Calculated properties

According to mBEEF, In2MgSeSTe2 (P1) (remark: doubtful: it includes the strain energy of another functional's geometry) has a ΔH_mix relative to MgIn2Se2Te2 (C2) and MgIn2S2Te2 (C2) of 0.055 meV per atom.